gas-phase dissociative ionization e⁻ + SbCl2(OMe) → SbCl(OMe) + Cl⁺ + 2 e⁻ / ωB97M-V//ωB97X-D3(BJ) (remark: not checked against measurements) / thermochemical threshold at 0 K: 16.54 eV
clean AlAs(110), reaction Zn (adatom) + Al (top layer) → Zn (top layer) + Al (adatom) (an adatom's exchange into the top layer), 1.36 nm² cell / rev-vdW-DF2//r²SCAN+rVV10 (remark: not checked against measurements) / energy of reaction: 0.79 eV / ΔE_r to the product at the lowest-energy site found: 0.22 eV
(0001) surface of β-Si3N4 with OH and NH coverages of 6.0 and 6.0 nm⁻², ordered monolayer of the silanetriol C12H12O3Si (O-H* + R-Si(OH)3 → O-Si(OH)2R* + H2O, R = biphenyl-4-yl), 1-molecule cell, 2 molecules/nm² / r²SCAN+rVV10 on rev-vdW-DF2 geometries (remark: not checked against measurements; the silanes aren't cross-linked) / per-molecule reaction energy ΔE_r (from the uncoated surface and gaseous reactant, ΔE_r < 0 favorable): -1.31 eV
HfZrO4 (Pc), Mn on Hf's site, net spin 4 μB at charge -1 and 5 μB at charge -2 / HISS (remark: such barriers missed their lab check, and real ones can be far lower) / classical electron capture barrier at charge -1 from the configuration coordinate diagram: 0.46 eV / non-radiative electron-capture barrier by Marcus theory, starting from charge state -1: 0.50 eV
reaction CH3C(C)O* + O* → CH2C(C)O* + OH* on the Ru(10-15) surface / harmonic transition-state theory on rev-vdW-DF2 (remark: this method missed its lab check on barriers) / log10(k_f/s⁻¹) at 200 °C, per site at unit coverages: 0.1 / log10(k_f/s⁻¹) at 300 °C, per site at unit coverages: 2.3 / log10(k_f/s⁻¹) at 400 °C, per site at unit coverages: 3.8 / log₁₀(k_−1/s⁻¹), reverse step, per site with θ = 1 for each reacting adsorbate, T = 300 °C: 2.7
gas-phase dissociative ionization e⁻ + BEt2Cl → BEt2⁺ + Cl + 2 e⁻ / PBE0-D3(BJ)//ωB97X-D3(BJ) (remark: not checked against measurements) / thermochemical threshold at 0 K: 11.21 eV
c-Si, nearest-neighbor C(i)–Sb(Si) pair, charge state 0, Cs symmetry / r2SCAN meta-GGA / average C–Si bond length (3 bonds of the defect C, 64-site supercell, single k-point): 1.772 angstrom / total magnetic moment (spin contribution): 1 μB
gas-phase ion-pair formation e⁻ + MoCpF2 → MoF2⁺ + Cp⁻ + e⁻ / PBE0-D3(BJ)//ωB97X-D3(BJ) (remark: not checked against measurements; a ground state's spin is unsure) / thermochemical threshold at 0 K: 10.58 eV
monoclinic (P21/c) Hf0.25Zr0.75O2, stress-free, one quasi-random Zr24Hf8O64 cell / HSE06 hybrid DFT / pseudocubic lattice parameter, shortest axis: 5.144 angstrom / intermediate pseudocubic lattice parameter: 5.191 angstrom / length of the longest pseudocubic cell edge: 5.318 angstrom
gas-phase dissociation InPhCl2⁺ → InCl2 + Ph⁺ / ωB97M-V//ωB97X-D3(BJ) (remark: not checked against measurements) / fragmentation energy at 0 K: 1.93 eV
[Ge(HPO4)(OH)4]²⁻ in aqueous solution, trigonal bipyramidal, singlet, ligand bound by 1 phosphoryl O, protonated at phosphoryl O; ligand, in any protonation state: phosphate / ωB97M-V/SMD//B3LYP-D4 with no outer waters / IAO charge on Ge: 1.70 e / Σq_IAO over the HPO4 ligand: -1.63 e / average intrinsic atomic orbital (IAO) charge per OH ligand: -0.52 e / partial charge on the most positive H atom from intrinsic atomic orbital analysis: 0.404 e
hydroxylated alpha-phase Al2O3 (0001) with 15.3 × 10¹⁴ bridging OH groups per cm², I atom (bonded to Si; accepting 2 H bonds from O; one of 2 alike) of intact adsorbed SiH2I2, surface coverage 0.73 nm⁻² / PBEsol ΔSCF on r²SCAN+rVV10 geometries (remark: not checked against measurements) / ΔBE(I 3d5/2) vs. I bonded to Si in SiH2I2(g): -3.29 eV
octamethylcyclotetrasiloxane adsorbed on α-cristobalite SiO2(101) with 4.9 single silanols per nm², intact molecule, surface coverage 0.61 nm^-2 / r²SCAN+rVV10 / net atoms-in-molecules (Bader) charge on the adsorbate: 0.07 e / vacuum-level change caused by the adsorbate: -0.80 eV
HBr on N-precovered Mo(110) (8.0 N/nm²), periodic surface cell of 1.12 square nanometres / rev-vdW-DF2 / net QTAIM charge on the adsorbate: 0.03 e / change in surface work function after adsorption: -0.07 eV / highest-frequency harmonic mode of the adsorbate: 2364 cm^-1
gas-phase dissociative ionization e⁻ + SiCl3(OMe) → SiCl2(OMe) + Cl⁺ + 2 e⁻ / r²SCAN-D4//ωB97X-D3(BJ) (remark: not checked against measurements) / thermochemical threshold at 0 K: 17.71 eV
gas-phase ion-pair formation e⁻ + Co(CO)(NO)(CNMe) → Co(CO)(CNMe)⁺ + NO⁻ + e⁻, CNMe: methyl isocyanide / ωB97M-V//ωB97X-D3(BJ) (remark: not checked against measurements; spin-contaminated) / thermochemical threshold at 0 K: 7.06 eV